{"formula": "BCa3N3", "sg": "P4/mmm", "case": "C_N defect (next to 1 B), 1-in-12 replacement", "xc": "DFT (LDA)", "energy of substitution [eV]": 3.83}
{"formula": "Ge2N4Si", "sg": "I-42d", "case": "Ga_Ge defect, 1-in-8 replacement", "xc": "MACE-MPA-0 (machine-learned potential)", "energy of substitution [eV]": -0.01}
{"formula": "TaNb2N3 (tantalum niobium nitride)", "sg": "P-62m", "case": "Nb_Ta (q = 0) defect, cell size N_atoms = 36", "xc": "DFT-PBE", "DOS within ~0.4 eV of E_F [states/eV per atom]": 0.101}
{"formula": "SrSnP (strontium tin phosphide)", "sg": "P4/nmm", "xc": "DFT-PBEsol", "DOS within ~0.2 eV of E_F [states/eV per atom]": 0.266}